First-principles data

Calculations on MgZnSi2Sb4 in I-4 with DD-r²SCANH with spin-orbit coupling yield an energy by which the lowest direct gap exceeds the band gap with the DD-r2SCANH functional of 0.09 eV.

With DD-r²SCANH with spin-orbit coupling, we obtain for CaYCuSe3 in Cmcm an energy by which the lowest direct gap exceeds the band gap with the DD-r2SCANH functional of 0.27 eV.

Calculations on BaLaCuTe3 in Pnma with DD-r²SCANH with spin-orbit coupling yield an energy by which the lowest direct gap exceeds the band gap with the DD-r2SCANH functional of 0.00 eV.

Calculations on As16S17 in P1 with DD-r²SCANH with spin-orbit coupling yield an energy by which the lowest direct gap exceeds the band gap with the DD-r2SCANH functional of 0.00 eV.

With DD-r²SCANH with spin-orbit coupling, we obtain for barium zirconate (BaZrO3) in P63/mmc an energy by which the lowest direct gap exceeds the band gap with the DD-r2SCANH functional of 0.00 eV.

With DD-r²SCANH with spin-orbit coupling, we obtain for ordered In0.75Al0.25Sb in P-43m an energy by which the lowest direct gap exceeds the band gap with the DD-r2SCANH functional of 0.00 eV.

Calculations on SrCa3La2Sb2O12 in P1 with DD-r²SCANH with spin-orbit coupling yield an energy by which the lowest direct gap exceeds the band gap with the DD-r2SCANH functional of 0.24 eV.

Calculations on LuTiO3Br in C2/m with DD-r²SCANH with spin-orbit coupling yield an energy by which the lowest direct gap exceeds the band gap with the DD-r2SCANH functional of 0.00 eV.

Calculations on Nd3WO6(BO3) in P63 with DD-r²SCANH (remark: 4f levels left out) yield an energy by which the lowest direct gap exceeds the band gap with the DD-r2SCANH functional of 0.03 eV.

Calculations on KCu2VS4 in Ama2 with DD-r²SCANH with spin-orbit coupling yield an energy by which the lowest direct gap exceeds the band gap with the DD-r2SCANH functional of 0.07 eV.

With DD-r²SCANH with spin-orbit coupling, we obtain for luzonite-type In0.25Ga0.75P in P-43m an energy by which the lowest direct gap exceeds the band gap with the DD-r2SCANH functional of 0.00 eV.

With DD-r²SCANH with spin-orbit coupling, we obtain for Ag2VO2(AsO4) in P-1 an energy by which the lowest direct gap exceeds the band gap with the DD-r2SCANH functional of 0.04 eV.

With DD-r²SCANH with spin-orbit coupling, we obtain for TlPaO3 in Pm-3m an energy by which the lowest direct gap exceeds the band gap with the DD-r2SCANH functional of 0.18 eV.

With DD-r²SCANH with spin-orbit coupling, we obtain for spinel Lu2MgSe4 an energy by which the lowest direct gap exceeds the band gap with the DD-r2SCANH functional of 0.00 eV.

With DD-r²SCANH with spin-orbit coupling, we obtain for NaGe2N3 in Cmc21 an energy by which the lowest direct gap exceeds the band gap with the DD-r2SCANH functional of 0.12 eV.

With DD-r²SCANH with spin-orbit coupling, we obtain for beta-gallium(III) selenide in Cc an energy by which the lowest direct gap exceeds the band gap with the DD-r2SCANH functional of 0.00 eV.

With DD-r²SCANH with spin-orbit coupling, we obtain for Ag(SO2)(AsF6) in P21/c an energy by which the lowest direct gap exceeds the band gap with the DD-r2SCANH functional of 0.00 eV.

Calculations on Cd4BeTe5 in I-4 with DD-r²SCANH with spin-orbit coupling yield an energy by which the lowest direct gap exceeds the band gap with the DD-r2SCANH functional of 0.00 eV.

With DD-r²SCANH with spin-orbit coupling, we obtain for Sr4Ti3O10 in I4/mmm an energy by which the lowest direct gap exceeds the band gap with the DD-r2SCANH functional of 0.32 eV.

Calculations on Na2ZnGeS4 in I-4 with DD-r²SCANH with spin-orbit coupling yield an energy by which the lowest direct gap exceeds the band gap with the DD-r2SCANH functional of 0.00 eV.

Calculations on beta-zirconium molybdate with DD-r²SCANH with spin-orbit coupling yield an energy by which the lowest direct gap exceeds the band gap with the DD-r2SCANH functional of 0.09 eV.

Calculations on Zn2GeSiN4 in P21 with DD-r²SCANH with spin-orbit coupling yield an energy by which the lowest direct gap exceeds the band gap with the DD-r2SCANH functional of 0.00 eV.

With DD-r²SCANH, we obtain for pseudobrookite magnesium dititanate an energy by which the lowest direct gap exceeds the band gap with the DD-r2SCANH functional of 0.05 eV.

Calculations on CsSnSe3 in P-1 with DD-r²SCANH with spin-orbit coupling yield an energy by which the lowest direct gap exceeds the band gap with the DD-r2SCANH functional of 0.21 eV.

Calculations on BaMg2(PO4)2 in P-3 with DD-r²SCANH with spin-orbit coupling yield an energy by which the lowest direct gap exceeds the band gap with the DD-r2SCANH functional of 0.00 eV.

With DD-r²SCANH with spin-orbit coupling, we obtain for olivine-type LiScGeO4 an energy by which the lowest direct gap exceeds the band gap with the DD-r2SCANH functional of 0.00 eV.

Calculations on Y3IrO6 in R-3 with DD-r²SCANH with spin-orbit coupling yield an energy by which the lowest direct gap exceeds the band gap with the DD-r2SCANH functional of 0.00 eV.

With DD-r²SCANH, we obtain for marcasite-type FeP2 in Pnnm an energy by which the lowest direct gap exceeds the band gap with the DD-r2SCANH functional of 0.24 eV.

With DD-r²SCANH with spin-orbit coupling, we obtain for Cu3PSe2S2 in Pmn21 an energy by which the lowest direct gap exceeds the band gap with the DD-r2SCANH functional of 0.00 eV.

Calculations on Pb2Ti3O8 in C2/m with DD-r²SCANH with spin-orbit coupling yield an energy by which the lowest direct gap exceeds the band gap with the DD-r2SCANH functional of 0.23 eV.

Calculations on K2MgZnF6 in Fm-3m with DD-r²SCANH with spin-orbit coupling yield an energy by which the lowest direct gap exceeds the band gap with the DD-r2SCANH functional of 0.00 eV.

With DD-r²SCANH with spin-orbit coupling, we obtain for Cu2MgIn2S5 in Cm an energy by which the lowest direct gap exceeds the band gap with the DD-r2SCANH functional of 0.00 eV.